Simulation summary

We ran r²SCAN+rVV10 on one Sn atom on free-standing single-layer 1T-PtSe2 with one Pt atom removed (adsorbed from above) (remark: the atom pulls one of the sheet's from its place) and found that its Hirshfeld spin population of Sn, N↑ − N↓ is 0.00 Bohr magnetons and its net spin moment is 0.0 Bohr magnetons.